At the DFT (PBE) level, Zr substituting for Y in LaYAl2O6 (space group R32) (1 in 4) shows a net spin moment of the cell of 1 μB and a largest spin moment on one atom of 0.401 μB. According to DFT-LDA, the (100) surface of PtBi2 (space group I4/mmm) (10.2 Å film) (remark: doubtful: it includes the strain energy of another functional's geometry) has a surface energy of 0.59 J/m2. At the DFT (PBE) level, B2 CoFe(110) surface (space group No. 221) (10.0 Å slab) shows a net moment of 2.26 μB/atom. At the DFT (PBE) level, rock-salt niobium(IV) carbide(001) surface (4.4 Å slab) shows a density of states within about 0.2 eV of the Fermi level of 0.356 states/eV per atom. According to r2SCAN+D3(BJ), SnPtSe₄ (space group No. 10) has a density of states within about 0.4 eV of the Fermi level of 0.055 states/eV per atom. At the DFT (PBEsol) level, a neutral aluminum vacancy (VAl) (site 1 of 3) in SiAl₇ (space group No. 123) (32-atom supercell, Si-rich conditions) (remark: doubtful) shows a defect formation energy of 0.97 eV. According to r2SCAN meta-GGA, ZnCdIn4O8 (space group F-43m) has a volume of 13.4 Å³/atom. At the DFT (PBE) level, BaGe3 (space group P63/mmc) shows a density of states within about 0.4 eV of the Fermi level of 0.309 states/eV per atom. According to DFT (PBEsol), TiNbO₄(100) surface (space group No. 65) (6.6 Å slab) has a surface energy of 0.64 J/m2. According to revPBE, the (010) surface of Ni2GeSi (space group Pmc21) (17.2 Å film) has a work function of 3.92 eV. At the DFT (PBEsol) level, Mg₄Ge₄SN₇ (space group No. 1) (dopants close together) shows a lattice constant a of 7.749 Å, a lattice constant b of 7.854 Å, a lattice constant c of 8.602 Å and a shortest distance between the two S atoms of 3.217 Å. At the DFT (PBEsol) level, cadmium(II) oxide(110) surface (space group No. 216) (7.2 Å slab) shows an electron affinity of 5.17 eV.